We ran ωB97M-V//ωB97X-D3(BJ) on gaseous SiHFBr2 (name: dibromofluorosilane) and found that its contribution of bromine 4p atomic orbitals to the molecular orbital holding the excess electron in the relaxed anion is 36 %, its contribution of silicon 3p atomic orbitals to the molecular orbital holding the excess electron in the relaxed anion is 30 %, its contribution of silicon 3s atomic orbitals to the molecular orbital holding the excess electron in the relaxed anion is 23 %, its proportion of the additional electron's orbital in the relaxed negative ion not described by the free atoms' occupied shells is 4 % and its √⟨r²⟩ of the excess-electron orbital at the anion's equilibrium structure is 2.2 Å.
We ran ωB97M-V//ωB97X-D3(BJ) on gaseous CF2ClBr (name: bromochlorodifluoromethane) and found that its contribution of bromine 4p atomic orbitals to the molecular orbital holding the excess electron in the relaxed anion is 53 %, its contribution of carbon 2p atomic orbitals to the molecular orbital holding the excess electron in the relaxed anion is 16 %, its contribution of carbon 2s atomic orbitals to the molecular orbital holding the excess electron in the relaxed anion is 14 %, its contribution of chlorine 3p atomic orbitals to the molecular orbital holding the excess electron in the relaxed anion is 7 %, its contribution of fluorine 2p atomic orbitals to the molecular orbital holding the excess electron in the relaxed anion is 6 % and its proportion of the additional electron's orbital in the relaxed negative ion not described by the free atoms' occupied shells is 4 %.
When gaseous SiClBr2 (name: dibromochlorosilyl radical) is calculated with ωB97M-V//ωB97X-D3(BJ), the contribution of bromine 4p atomic orbitals to the molecular orbital holding the excess electron in the relaxed anion is 31 %, the contribution of silicon 3s atomic orbitals to the molecular orbital holding the excess electron in the relaxed anion is 29 %, the contribution of silicon 3p atomic orbitals to the molecular orbital holding the excess electron in the relaxed anion is 26 %, the contribution of chlorine 3p atomic orbitals to the molecular orbital holding the excess electron in the relaxed anion is 10 % and the √⟨r²⟩ of the excess-electron orbital at the anion's equilibrium structure is 2.1 Å.
We ran ωB97M-V//ωB97X-D3(BJ) on gaseous GeClBr3 (name: tribromochlorogermane) and found that its contribution of bromine 4p atomic orbitals to the molecular orbital holding the excess electron in the relaxed anion is 54 %, its contribution of germanium 4s atomic orbitals to the molecular orbital holding the excess electron in the relaxed anion is 30 %, its contribution of germanium 4p atomic orbitals to the molecular orbital holding the excess electron in the relaxed anion is 7 %, its contribution of chlorine 3p atomic orbitals to the molecular orbital holding the excess electron in the relaxed anion is 6 % and its √⟨r²⟩ of the excess-electron orbital at the anion's equilibrium structure is 2.5 Å.
When gaseous SnHBr3 (name: tribromohydridotin) is calculated with ωB97M-V//ωB97X-D3(BJ), the contribution of bromine 4p atomic orbitals to the molecular orbital holding the excess electron in the relaxed anion is 47 %, the contribution of tin 5s atomic orbitals to the molecular orbital holding the excess electron in the relaxed anion is 28 %, the contribution of tin 5p atomic orbitals to the molecular orbital holding the excess electron in the relaxed anion is 18 % and the √⟨r²⟩ of the excess-electron orbital at the anion's equilibrium structure is 2.5 Å.
We ran ωB97M-V//ωB97X-D3(BJ) on gaseous SF4Br (name: bromotetrafluorosulfur) and found that its contribution of bromine 4p atomic orbitals to the molecular orbital holding the excess electron in the relaxed anion is 80 %, its contribution of fluorine 2p atomic orbitals to the molecular orbital holding the excess electron in the relaxed anion is 8 %, its contribution of sulfur 3p atomic orbitals to the molecular orbital holding the excess electron in the relaxed anion is 6 %, its contribution of sulfur 3s atomic orbitals to the molecular orbital holding the excess electron in the relaxed anion is 5 % and its √⟨r²⟩ of the excess-electron orbital at the anion's equilibrium structure is 1.8 Å.
We ran ωB97M-V//ωB97X-D3(BJ) on gaseous IrO2Br2 (name: dibromodioxoiridium) and found that its contribution of bromine 4p atomic orbitals to the molecular orbital holding the excess electron in the relaxed anion is 68 %, its contribution of iridium 5d atomic orbitals to the molecular orbital holding the excess electron in the relaxed anion is 31 % and its √⟨r²⟩ of the excess-electron orbital at the anion's equilibrium structure is 2.4 Å.